Simulation summary

Task: estimate the RPBE at r2SCAN's lattice result for La on Hf's site next to interstitial H in monoclinic HfO2 [P21/c] (charge 0, C1 symmetry, local vibrational mode: the highest of 2, mainly a stretch of O-H).
Answer: ν_harm 3450 cm^-1

Task: estimate the DFT (r2SCAN) result for Be on Ga's site next to Be on Ga's site in wurtzite GaN [P63mc] (charge -1, Cs symmetry, local vibrational mode: the 3rd highest of 9, mainly a stretch of N-Be, in a phonon gap) (remark: its lab check passed, but had no case like this).
Answer: ν_harm 517 cm^-1 and ν̃_harm (¹⁴N → ¹⁵N at an N 1.84 Å from the defect Be) 509 cm^-1

Task: estimate the r2SCAN+rVV10 result for the band of the antisymmetric N-H stretch of weakly hydrogen-bonded NH2 bonded to Hf and Si (one mode per cell) at the reacting site before the step N-HfCl2(NH2)* + NH3 → N-HfCl(NH2)2* + HCl (earlier: HfCl4 binds at N-H and loses Cl as HCl, then NH3 replaces the grafted group's Cl with NH2, releasing HCl) on (0001) surface of β-Si₃N₄ bearing 6.0 NH₂ and 6.0 NH per square nanometer (1.5 nm² cell) (remark: such values missed their lab check in r2SCAN+rVV10).
Answer: ν̃_harm 3582 cm^-1 and harmonic frequency ω of the deuterated analog (D for H) 2641 cm^-1

Q: What does r2SCAN+rVV10 give for the band of the O-H stretch of OH bonded to three Mo (one mode per cell) at the reacting site before the step OH* → O* + H* (earlier: OH is adsorbed alone) on bare molybdenum (110) substrate (1.1 nm² cell) (remark: such values missed their lab check in r2SCAN+rVV10)?
A: The ν̃_harm is 3749 cm^-1, the anharmonic frequency (Morse estimate) is 3549 cm^-1 and the harmonic frequency ω of the deuterated analog (D for H) is 2731 cm^-1.

Q: What does r2SCAN+rVV10 give for a gain peak (mostly the O-H stretch of hydrogen-bonded OH bonded to Si) in the infrared difference spectrum (after less before, reacting groups only, field normal to the surface, 20 cm-1 line width) of the step O-H* + O-Si(nPr)Cl2* → (O)2Si(nPr)Cl* + HCl (earlier: Si(nPr)Cl3 binds at O-H and loses Cl as HCl) on amorphous SiO₂ with 4.1 OH/nm² (1.5 nm² cell) (remark: such values missed their lab check in r2SCAN+rVV10; one small patch, and a learned potential made the glass; the product may have lower forms)?
A: The ν̃_harm is 3656 cm^-1.

Task: estimate the r2SCAN+rVV10 result for a gain peak (mostly the C-O stretch of CO bonded to Ru) in the infrared difference spectrum (after less before, reacting groups only, field normal to the surface, 20 cm-1 line width) of the step CoCp(CO)2 → Co(C5H5)(CO)* + CO* on bare ruthenium (0001) substrate (1.0 nm² cell) (remark: such values missed their lab check in r2SCAN+rVV10; the product may have lower forms).
Answer: ν̃_harm 1986 cm^-1

Task: estimate the r2SCAN+rVV10 result for a loss peak (mostly the O-H stretch of hydrogen-bonded OH bonded to Ga and In) in the infrared difference spectrum (after less before, reacting groups only, field normal to the surface, 20 cm-1 line width) of the step O-GaMe2* + H2O → O-GaMe(OH)* + CH4 (earlier: GaMe3 binds at O-H and loses Me as CH4) on amorphous InGaZnO₄ with 6.9 OH/nm² (1.2 nm² cell) (remark: such values missed their lab check in r2SCAN+rVV10; one small patch, and a learned potential made the glass; the product may have lower forms).
Answer: ν̃_harm 3386 cm^-1

Task: estimate the DFT (r2SCAN) result for the Hᵢ-V(O) complex in C-type Sc₂O₃ (charge 0, C1 symmetry, local vibrational mode: the 2nd highest of 2) (remark: the H fills the vacancy).
Answer: ν_harm 997 cm^-1 and harmonic LVM frequency ω after D-for-H substitution at the defect 726 cm^-1